DFT results

1. BiSc3S6 (P21/m): r2SCAN+rVV10 smallest principal effective mass of holes 0.58 m0, hole effective mass in the heaviest direction 1.91 m0, energy separation between the VBM and the opposite-spin valence band edge 0.00 eV, vertical energy spacing from the valence band edge to the next band below 0.19 eV